DFT (r2SCAN) run on FeZnAl2 (space group P4/mmm) finished: Fe–Al nearest-neighbor distance = 2.50 Å, Zn–Al nearest-neighbor distance = 2.66 Å
r²SCAN+U run on MgMn5Cr(PO4)6 (space group P1) finished: electron m* at 7° relative to [1−10] = 1.2 mₑ, electron m* at 8° relative to [111] = 3.7 mₑ, electron m* at 20° relative to [11−1] = 6.8 mₑ
DFT (r2SCAN) run on Fe2Pd8As (space group C2/m) finished: average Bader charge of Fe = 0.83 e, average Bader charge of Pd = -0.22 e, average Bader charge of As = 0.14 e
DFT (r2SCAN) run on Mn3Si (space group I4/mmm) finished: ΔE_f = -0.28 eV atom⁻¹ [expt.: Mn3Si (Fm-3m): formation enthalpy = -25.6 kcal/mol (298 K)]
r²SCAN+U run on Ni3O2(BO3) (space group P2/m) finished: 3d orbital population per Ni atom (occupied states) = 8.2, mean energy of the filled nickel 3d states measured from the Fermi level = -3.14 eV, 2p orbital population per B atom (occupied states) = 1.0, mean energy of the filled boron 2p states measured from the Fermi level = -5.73 eV, 2p orbital population per O atom (occupied states) = 5.1, mean energy of the filled oxygen 2p states measured from the Fermi level = -3.95 eV
DFT (r2SCAN) run on Sr2Mg2Ag15 (space group R-3m) finished: Sr 4d partial density of states at the Fermi level per eV per Sr atom = 0.58, Ag 4d partial density of states at the Fermi level per eV per Ag atom = 0.043
DFT (r2SCAN) run on Pd4Au3Bi2 (space group C2/m) finished: unscreened free-electron (Drude) plasma energy = 5.31 eV, smallest eigenvalue of the unscreened plasma frequency tensor = 4.10 eV, −Re(ε)/Im(ε) at a wavelength of 633 nm = 0.31, solar-weighted absorptance of an optically thick sample = 37 %, T_vis of a 10 nm film = 27 %, energy width ΔE of the hyperbolic window = 0.00 eV
DFT (r2SCAN) run on Sc4HfZr3 (space group Pmn21) finished: average Bader charge of Sc = 1.01 e, average Bader charge of Hf = -1.56 e, average Bader charge of Zr = -0.83 e
hybrid DFT (HSE06) run on Na2AgGdBr6 (space group C2) finished: calculated min. direct gap = 4.44 eV
DFT (r2SCAN) run on Ca2GdBiO6 (space group R3) finished: volume = 14.5 A^3/atom
r²SCAN+rVV10 run on C16H16N2O (space group P21) finished: H–N nearest-neighbor distance = 1.01 Å, C–H nearest-neighbor distance = 1.08 Å, C–O nearest-neighbor distance = 1.23 Å, C–N nearest-neighbor distance = 1.28 Å, nearest-neighbour C–C distance = 1.38 Å
DFT (r2SCAN) run on Co3Zn2Ga2 (space group R-3m) finished: Co 3d partial density of states at the Fermi level per eV per Co atom = 0.93, Zn 3d partial density of states at the Fermi level per eV per Zn atom = 0.018, Ga 4s partial density of states at the Fermi level per eV per Ga atom = 0.046, Ga 4p partial density of states at the Fermi level per eV per Ga atom = 0.21
DFT (r2SCAN) run on Ca3YB24 (space group Cmmm) finished: imaginary dielectric function ε_2 (interband only) at 3 eV = 5.2, imaginary dielectric function ε_2 (interband only) at 5 eV = 8.5
r²SCAN shifted to the HSE06 gap run on LuTaO4 (space group I41/a) finished: real part of the refractive index at 589 nm with the electric field perpendicular to c = 2.12, real part of the refractive index for E ∥ c at 589 nm = 2.05
r²SCAN+rVV10 run on C14H26Cl8Cu2N4O2 (space group P-1) finished: mean Bader basin volume V_Bader of N = 11.7 Å3, mean Bader basin volume V_Bader of H = 4.2 Å3, mean Bader basin volume V_Bader of Cu = 11.7 Å3, mean Bader basin volume V_Bader of C = 9.5 Å3, mean Bader basin volume V_Bader of O = 14.7 Å3, mean Bader basin volume V_Bader of Cl = 31.2 Å3
r²SCAN+rVV10 run on C8H18Cl2N6O4Pt (space group P-1) finished: E_above_hull = 141 meV atom⁻¹, atomisation energy per atom = 4.37 eV atom⁻¹, ρ_calc = 2.46 g cm⁻³, ΔE_f with SOC = -0.457 eV atom⁻¹
r²SCAN+U run on MnCrGeO6 (space group P42nm) finished: E_above_hull = 21 meV atom⁻¹, ρ_calc = 5.44 g cm⁻³
DFT (r2SCAN) run on TiNi2Cu (space group Pmmn) finished: resistivity × MFP, worst axis = 21.8 ×10⁻¹⁶ Ω m²
DFT (r2SCAN) run on Hf4MoC3N2 (space group R-3m) finished: 2p orbital population per N atom (occupied states) = 4.2, mean energy of the filled nitrogen 2p states measured from the Fermi level = -5.18 eV
DFT (r2SCAN) run on Zr2Ir2Al (space group Immm) finished: optical dielectric constant (real part, 633 nm) = 0.03, imaginary part of the relative permittivity at 633 nm = 12
DFT (r2SCAN) run on CuMnGaS4 (space group P4122) finished: electron effective mass in the ab plane = 4.9 mₑ, m_e*[001] = 1.3 mₑ
DFT (r2SCAN) run on MnSn4 (space group I4/mmm) finished: Mn spin moment magnitude (with SOC) = 3.74 μ_B, spin contribution to the total magnetic moment with SOC = 3.45 μB per formula unit
DFT (r2SCAN) run on Ru2FeSn (space group Fm-3m) finished: calculated E_gap = 0.00 eV
r²SCAN shifted to the HSE06 gap run on Na2Pb3ZrS6 (space group C2/m) finished: long-wavelength limit of the optical refractive index n_∞ = 2.83, ε_inf = 8.03, index of refraction at 589 nm = 3.21, zero-frequency electronic birefringence Δn(0) = 0.231, birefringence Δn at 589 nm = 0.417, direct absorption onset at α = 1 μm⁻¹ = 2.48 eV
r²SCAN+rVV10 shifted to the HSE06 gap run on C30H24Cl2CuN4O2 (space group P-1) finished: calculated absorption edge offset above E_g = 0.60 eV, direct absorption onset at α = 10 μm⁻¹ = 3.39 eV, absorption coefficient at 589 nm from direct transitions = 0.00 per μm, η_max of an ideal 0.5 μm thick solar cell (direct transitions only) = 4.7 %
r²SCAN+rVV10 run on K3AuSe2 (space group R-3c) finished: shear modulus = 8.4 GPa, modulus of elasticity = 22.2 GPa, Poisson's ratio = 0.32, ρ_calc = 3.85 g cm⁻³, K = 20.6 GPa, elastic anisotropy index Aᵁ = 0.17
r²SCAN+rVV10 run on VSbO2F6 (space group P-1) finished: main component V_zz of the EFG tensor at V = -7.06 ×10²¹ V/m², EFG asymmetry parameter η at the V site = 0.40, magnitude of the V quadrupole coupling constant = 8.88 MHz, frequency of the uppermost V NQR line = 1.87 MHz, main component V_zz of the EFG tensor at Sb = 8.16 ×10²¹ V/m², EFG asymmetry parameter η at the Sb site = 0.41
DFT (r2SCAN) run on Zr3Co2Ru (space group Cmmm) finished: mean Bader basin volume V_Bader of Zr = 14.0 Å3, mean Bader basin volume V_Bader of Co = 18.2 Å3, mean Bader basin volume V_Bader of Ru = 22.5 Å3
DFT (r2SCAN) run on C40 NbGe2 finished: ΔE_f = -0.33 eV atom⁻¹ [expt.: formation enthalpy = -87.1 kJ/mol (hexagonal, 298 K, derived from disproportionation temperature and thermodynamic data)]
r²SCAN+U run on CuCoO3 (space group R-3) finished: pressure coefficient of the band gap dE_g/dP = 0.4 meV/GPa, calculated band-gap deformation potential dE_g/d ln V = -0.08 eV, calculated direct band gap deformation potential ∂E_g,dir/∂ln V = -0.30 eV, log-log slope of magnetic moment versus volume = 0.95, K = 227 GPa
r²SCAN+rVV10 run on C20H10F4I2N4 (space group P-1) finished: volume = 11.7 A^3/atom
DFT (r2SCAN) run on Cu(PF6)F (space group Imma) finished: stiffness matrix element C44 = 13.3 GPa, stiffness matrix element C55 = 15.5 GPa, stiffness matrix element C66 = 7.8 GPa